Simulation summary

crystal  symmetry  method  remark  formation energy from the elements [eV atom⁻¹]
SbAlNP  R3m  DFT-r2SCAN  -  -0.08
Zr2Li4SiGeO10  P-4m2, no. 115  DFT-PBEsol  -  -2.65
AgCoGe2  Pmn21, no. 31  DFT-PBEsol  doubtful: it includes the strain energy of another functional's geometry  0.03
PtFe4  I4/mmm  DFT-PBEsol  -  -0.02
Ga2In4P3Sb3  P3m1, no. 156  PET-MAD-S 1.6 (machine-learned potential)  -  -0.21
AlGaSc2O6  P-6m2, no. 187  DFT (LDA)  -  -3.40
MoTiN2  P3m1, no. 156  DFT-PBE  -  -0.96
Rb5Cl3Br2  Immm, no. 71  optB88-vdW  -  -2.29
Ag9InBi2  P-6m2  optB88-vdW  -  0.16
SnWSe4  P3m1, no. 156  DFT (LDA)  doubtful: it includes the strain energy of another functional's geometry  -0.18
TaScSr2O6  Amm2, no. 38  MACE-MPA-0 (machine-learned potential)  -  -3.30
V2Sn3S2Se8  P3m1, no. 156  PET-OMat-S (machine-learned potential)  doubtful: it includes the strain energy of another functional's geometry  -0.39
AlZnCuAs2  Pmmm, no. 47  DFT-PBE  -  0.15
Zr3TeSe3S2  R3, no. 146  PET-OMAD-S (machine-learned potential)  -  -1.35
LaLuAl2O6  P4/nbm  PBE+D3(BJ)  doubtful: it includes the strain energy of another functional's geometry  -3.39
Mn2Co4GaPb  R-3m  MACE-MPA-0 (machine-learned potential)  -  0.01
LaSr  Cmmm, no. 65  DFT (LDA)  -  0.19
HfZrO4  P-4m2, no. 115  DFT-PBE  doubtful: it includes the strain energy of another functional's geometry  -3.48
In2TaScAs2  F222, no. 22  DFT-PBEsol  -  -0.26
SbBP2  P3m1, no. 156  DFT-PBE  -  0.21
Al3ScN4  P-43m  SevenNet-l3i5 (machine-learned potential)  -  -1.41
Sn2SrCaO6  P4/mmm, no. 123  r2SCAN+D3(BJ)  doubtful: it includes the strain energy of another functional's geometry  -2.48
Ni2PdPtGe4  Pm, no. 6  PET-OMat-S (machine-learned potential)  -  -0.34
Zn4CuAs3  P-6m2, no. 187  DFT-PBE  -  0.13